We ran SevenNet-0 (machine-learned potential) on Ba2BiSbS6 (C2/m) (+4.5% uniaxial strain along [100]) and found that its E_strain is 6.521 meV per atom and its σ (uniaxial, tension positive) is 1.740 GPa.

When InSe (I4/mcm) (-3% uniaxial strain along [001]) is calculated with MACE-MPA-0 (machine-learned potential), the E_strain is 4.889 meV per atom and the σ (uniaxial, tension positive) is -1.744 GPa.

When an ultrathin sheet of HfZrSe4 is calculated with PBE, the electron affinity χ is 5.16 eV.

When ZnN4H8Br2 (C2/m) (+1% biaxial strain in the (001) plane) is calculated with r²SCAN, the m_e* is 0.59 mₑ.